DFT results

clean Ru(0001), bis(ethylcyclopentadienyl)ruthenium adsorbed on a full inhibitor layer of butanethiol (bound by BuSH → C4H9S* + ½ H2; 5.7 per nm²), surface cell area 1.57 nm², p = 10 Pa by transition-state theory on rev-vdW-DF2//r2SCAN+rVV10 (remark: not checked against measurements; with estimated vibrations) => log10 of the equilibrium fractional coverage by the intact molecule, ignoring reactions (250 °C) -10.5
bare Si(100), with buckled dimers (p(2×2)), PH3 adsorbed, 1.18 nm² cell, gas at 10 Pa by transition-state theory on rev-vdW-DF2//r2SCAN+rVV10 (remark: this method missed its lab check on desorption) => log10 of the equilibrium fractional coverage by the intact molecule, ignoring reactions (250 °C) -1.4
clean W(110), ethanol adsorbed, surface cell area 1.13 nm², p = 10 Pa by transition-state theory on rev-vdW-DF2//r2SCAN+rVV10 (remark: this method missed its lab check on desorption) => log10 of the equilibrium fractional coverage by the intact molecule, ignoring reactions (250 °C) -3.5
a-Al2O3 slab with 7.2 surface OH per nm², MoO2Cl2 adsorbed on a full inhibitor layer of ethanol (bound by EtOH + OH* → C2H5O* + H2O; 5.4 per nm²), surface cell area 1.11 nm², p = 10 Pa by transition-state theory on r2SCAN+rVV10 (remark: not checked against measurements; one patch of a glass that a learned potential made; the slab has a lower form; with estimated vibrations) => log10 of the equilibrium fractional coverage by the intact molecule, ignoring reactions (400 °C) -7.4